First-principles data

Calculations on the lanthanum yttrium copper oxide LaYCu2O4 (space group P-3m1, #164) with hybrid DFT (HSE06) yield a formation enthalpy of -2.45 eV per atom. Calculations on the Ru-Co-Cu-Al compound Ru2CoCuAl4 (space group P4mm, #99) with DFT (r2SCAN) (remark: doubtful: it includes the strain energy of another functional's geometry) yield a formation enthalpy of -0.57 eV per atom. With r²SCAN+SOC, we obtain for the hafnium titanium carbide HfTi2C (space group Cmmm, #65) a formation enthalpy of -0.54 eV per atom. With DFT (LDA), we obtain for CaCu2Ge (space group P63/mmc) (remark: doubtful: it includes the strain energy of another functional's geometry) a formation enthalpy of -0.30 eV per atom. Calculations on YbNi2Sn (space group Pm-3m) with TPSS (remark: doubtful: it includes the strain energy of another functional's geometry) yield a formation enthalpy of -0.26 eV per atom. Calculations on a freestanding sheet of 1T-hafnium(IV) sulfide (1-layer slab) with r²SCAN+D3(BJ) yield a formation enthalpy of -1.82 eV per atom. Calculations on the magnesium zinc sulfide MgZn2S3 (space group Imm2, #44) with LAK (remark: doubtful: it includes the strain energy of another functional's geometry) yield a formation enthalpy of -1.30 eV per atom. With MACE-MPA-0+D3(BJ) (machine-learned potential), we obtain for the magnesium zinc sulfide Mg2Zn3S5 (space group C2, #5) a formation enthalpy of -1.12 eV per atom. With DFT (r2SCAN), we obtain for La2NiCuO6 (space group R-3) a formation enthalpy of -2.37 eV per atom. Calculations on VAgAl2 (space group P4/mmm) with PET-OMat-S (machine-learned potential) yield a formation enthalpy of -0.15 eV per atom. With DFT (PBEsol), we obtain for the ruthenium silver fluoride RuAgF6 (space group P-31c, #163) a formation enthalpy of -1.59 eV per atom. With DFT (r2SCAN), we obtain for the magnesium hafnium titanium oxide Mg2HfTiO6 (space group R3, #146) a formation enthalpy of -3.39 eV per atom.